Simulation summary

1. Mn at the Σ5 (001) twist grain boundary in fcc Cu, substituting for Cu, 1.56 solute atoms per nm²: r2SCAN meta-GGA shortest Mn–Cu interatomic distance 2.64 Å, QTAIM (Bader) atomic charge of the Mn solute 0.76 e, increase in normal expansion over the pure, solute-free grain boundary 0.05 Å, local magnetic moment on the Mn solute 4.08 μ_B